First-principles data

Q: What does LAK give for tetragonal Sr₂CaAsBr₃ [P4/mmm]?
A: The formation energy is -2.13 eV/atom.